Q: What does r²SCAN+rVV10 on r²SCAN geometries give for the recoil ejection of O from the surface of fluorinated α-Al2O3(0001), 15.3 F nm⁻² in bridging sites (θ = 25° from the outward normal, φ random over open azimuths, O with 4 O-Al surface bonds sitting 2.07 Å beneath the highest atom, 1.37 nm² cell, T = 0 K) (remark: not checked against measurements)?
A: The frozen-geometry removal energy E_rem of neutral O is 10.53 eV.

Task: estimate the r²SCAN ΔSCF on r²SCAN+rVV10 geometries result for an F atom (bonded to In of the surface) of reacted NF3 (split into N (on In and P), 2 × F (on P) and F (on In)) on clean (110)-oriented InP surface (θ = 0.68 nm⁻²) (remark: not checked against measurements; other products may be lower).
Answer: F 1s binding energy minus that of F bonded to N in gaseous NF3 -7.10 eV, initial-state contribution to the F 1s core-level shift relative to F bonded to N in gas-phase NF3 -4.59 eV and F 1s BE shift due to final-state effects, referenced to F bound to N in NF3 vapor -2.51 eV

Q: What does HSE06 on r²SCAN geometries give for magnesium-doped AlP (F-43m) with a dopant concentration of 3.8×10²⁰ atoms/cm³ (1.56% of the aluminum replaced) (periodic charge-neutral doping, pristine r2SCAN lattice constants, SOC not included) (remark: not checked against measurements; its carriers are neither clearly free nor bound; the valence band edge is ill-defined)?
A: The ΔE on doping of the lowest split VBM level is -0.226 eV, the VBM spectral weight (lowest split component) is 15 %, the valence band edge shift due to doping (second split component from the bottom) is 0.084 eV and the SW of the 2nd-lowest VBM sublevel is 84 %.

Task: estimate the DFT (PBEsol) result for Nb_4 cluster on the clean TaC(100) surface (most stable cluster geometry obtained, surface reaction not included) (remark: the same calculation in r2SCAN+rVV10 missed its lab check).
Answer: energy per atom to break the cluster up completely into isolated adatoms on the surface 1.69 eV, E_(N−1) + E_1 − E_N (adsorbed clusters and isolated adatom) 3.13 eV, ΔE per atom relative to bulk metal 0.93 eV and E_frag (2 + 2 atoms, fragments adsorbed) 2.26 eV

Q: What does r²SCAN+rVV10 give for the band of the rock of NH2 bonded to Si (4 modes per cell) at the reacting site before the step N-H* + SiMe3(NMe2) → N-SiMe2(NMe2)* + CH4 on β-Si3N4(0001) (NH2: 6.0 nm⁻², NH: 6.0 nm⁻²) (cell area 1.5 nm²) (remark: not checked against measurements)?
A: The integrated IR absorption intensity per cell, polarised along the surface normal is 12 km/mol.

Q: What does r²SCAN-D4/SMD//B3LYP-D4 give for the aqueous cleavage of the Si-H bond of Si(OSiH3)2(SiH3)-H (a cluster model of silicon's native oxide) by acid hydrolysis with H3O⁺ (3 further explicit waters, etchant at 1 mol/L, direct path with no adduct) (remark: this method missed its lab check; probably too high, as the hydronium must stay beside the bond)?
A: The Gibbs free energy of the reactant complex relative to the separated reactants at 25 °C is 42.0 kJ mol⁻¹, the ΔG‡ vs. separated reactants (Si–O formation, Si–H cleavage, 3 H transfers, 25 °C) is 105.0 kJ mol⁻¹ and the free energy of the product complex with respect to the isolated reactants at 25 °C is -49.6 kJ mol⁻¹.

Task: estimate the optB88-vdW//rev-vdW-DF2 result for the reaction Mo(C6H6)* → Mo(cyclo[CCHCHCHCHCH])* + H* on Mo/Si-terminated tetragonal MoSi2(110) (remark: this method puts whole depositions too far uphill).
Answer: ΔE_rxn (species adsorbed separately) 0.53 eV

Task: estimate the harmonic transition-state theory on RPBE//rev-vdW-DF2 result for Zr(C2H5)Br3* → ZrBr3* + C2H5* on aluminum-terminated D0₂₃-phase ZrAl3(110).
Answer: log10 of the forward rate coefficient in s⁻¹ at 200 °C 9.8, log10 of the forward rate coefficient in s⁻¹ at 300 °C 10.5, log10 of the forward rate coefficient in s⁻¹ at 400 °C 11.0 and log10 of the reverse reaction rate per site in s⁻¹ at unit coverages and 300 °C 9.9

Q: What does DFT (r2SCAN) give for a Zn atom (bonded to 4 O and 1 H; to 5 O without the defect; 1.92 Å from the defect) at an O vacancy holding one H (charge +1; as H on metal; the missing O was bonded to 3 In and 1 Zn; nearest metals In at 2.0 Å, Zn at 2.0 Å, In at 2.3 Å, In at 2.4 Å and Ga at 3.2 Å) in amorphous oxide with a metal composition of In:Ga:Zn = 2:1:1 (remark: such values missed their lab check; a learned potential made the glass)?
A: The QCC C_Q for Zn-67 is 34.7 MHz and the asymmetry parameter of the nuclear quadrupole interaction is 0.02.

Task: estimate the DFT (r2SCAN) result for solute Ir atoms in ZrSi2 (#63) (element-rich limits at μ_i = μ_i(pure element) or where a vacancy formation energy reaches zero, other compounds neglected) (remark: this method missed its lab check; this route is in doubt).
Answer: activation energy for Zr-vacancy-mediated diffusion at equilibrium under Zr-rich conditions, referenced to the most stable site 9.94 eV and equilibrium E_a for Zr-vacancy-assisted diffusion from the ground-state site, Si-rich 6.77 eV

Q: What does DFT (r2SCAN) give for an ordered alloy formed by replacing 1 out of every 16 Ru atoms with Ca in Ru (#194) (modeled as electrically neutral Ru15Ca in a P-6m2 cell) (remark: good to about 1 Å³)?
A: The volume change per Ca atom relative to the pure host is 8.0 Å³.

Task: estimate the RPBE result for In at the coincidence interface of Ru(0001) with Al-terminated α-Al2O3(0001) (one solute per 0.76 nm² of interface, lattice-matched at 3:1 surface cells with a 30° twist, mismatch strain of -1.6% and -1.6% taken up by Al2O3) (remark: the same calculation in r2SCAN missed its lab check; an idealized interface, with no sites tried inside the Al2O3; the cell's two interfaces act on each other across the thin layer; a lower structure may exist; a lower, rearranged form isn't counted).
Answer: Rice-Wang change in work of separation per solute atom, solute on the Ru fracture surface (negative if embrittling) -2.53 eV

Q: What does HSE06-D3//r²SCAN+rVV10 give for trisilylamine adsorbed on bare GaAs(110) (coverage 0.74 per nm², intact) (remark: the same calculation in r2SCAN+rVV10 missed its lab check)?
A: The adsorption energy (negative if bound) is -1.08 eV.

Task: estimate the BEEF-vdW on rev-vdW-DF2 geometries result for an ordered monolayer of the sulfonic acid C18H38O3S (R-SO3H → RSO3* + ½ H2, R = octadecyl) on bare NiAl(110) (3.46 molecules per nm², 2 per cell) (remark: not checked against measurements).
Answer: ΔE_rxn per molecule (vs uncoated surface + gas, negative if favourable) -2.71 eV and work function of the surface without the monolayer 4.90 eV

Q: What does G0W0 from r²SCAN + r²SCAN relaxation energies give for the tungsten interstitial in rhombohedral perovskite LaAlO3 (remark: a lower state may be missing; spin-orbit coupling matters here, and is left out; less sure for a partly filled d or f shell; r2SCAN misplaces the host's 4f levels; the host's gap may be too narrow; not converged with the cell's size; not checked against measurements)?
A: The (1−/0) level relative to the valence band maximum is 4.71 eV.

Q: What does r²SCAN+rVV10 give for a C atom (bonded to 3 H and Zn, and to Hf of the surface) of intact adsorbed ZnMe2 on OH-terminated m-HfO2(-111) (terminal OH: 2.3 nm⁻², bridging OH: 2.3 nm⁻²) (θ = 0.76 nm⁻²)?
A: The shortest C–H bond length is 1.09 Å, the longest C–H bond length is 1.10 Å, the r(C-Zn) is 2.04 Å, the d(C–Hf_surf) is 2.58 Å and the height z (z = 0 at the top heavy atom of the adsorbate-free surface) is 0.9 Å.